4H-SiC (space group P63mc), B on C's site, 4H polytype, quasi-cubic (k) C site, charge -1, no free-carrier scattering, 1e20 defects/cm³, 300 K, relaxation-time approximation by r2SCAN + T-matrix and Boltzmann transport (remark: this method missed its lab check on dopants that give free carriers; the defect's scattering is probably a little low; the change in the bonds probably reaches beyond the atoms calculated) → cut-off frequency below which phonon modes account for 50% of the lattice heat conduction 4.7 THz, MFP at the 50% point of the phonon thermal conductivity accumulation function 920 nm